First-principles data

We ran DFT-HSE06 on Hf₂N₂Po (P6₃/mmc, no. 194) and found that its calculated band gap is 0.00 eV.
When Ni(pyrazine)2TiF6 at +0.5% strain is calculated with our DFT code (rVV10), the free diameter at the neck is 3.27 Å, the binding of CO2 is 65.5 kJ/mol, the binding of C2H2 is 66.1 kJ/mol and the binding of Xe is 46.8 kJ/mol.
When H–Si–Si–Cl dimers at +1% strain is calculated with VASP (PBE, half hole), the Si 2p shift of the left atom is 0.16 eV.
We ran DFT-r2SCAN on MgCs₃Cl₅ (I4/mcm, no. 140) and found that its formation energy is -2.27 eV/atom.
When InZnIO₆ (P3̄1c, no. 163) is calculated with r2SCAN+rVV10, the formation energy is -1.11 eV/atom.
When LaPdBi (P4/nmm) is calculated with DFT-r2SCAN, the formation energy is -0.64 eV/atom.
We ran DFT-r2SCAN on Nb₃Sb₄Te₃ (Im3̄m, no. 229) and found that its density is 7.87 g/cm³, its energy above competing phases is 73 meV/atom, its cohesive energy is 3.95 eV/atom and its states at Fermi level is 0.67 per eV per atom.
We ran our DFT code (PBE) on Ag₃Pd on Ag(111) at a strain of −2%, a temperature of 25 °C and a pressure of 100 Pa (remark: counted from water less hydrogen) and found that its energy of adsorbed O is 2.03 eV.
We ran DFT-r2SCAN on PdAc₂As₂ (R3m, no. 160) and found that its formation energy is -1.52 eV/atom.
We ran DFT-r2SCAN on IrScB₄ (Immm, no. 71) and found that its volume is 9.3 Å³/atom.
When SiPoO₄ (I4₁/amd, no. 141) is calculated with DFT-HSE06, the calculated least direct gap is 5.80 eV.
We ran DFT-r2SCAN on Al₂Mg₂Na₃F₁₃ (Cm, no. 8) and found that its density is 2.78 g/cm³, its energy above competing phases is 58 meV/atom and its cohesive energy is 4.84 eV/atom.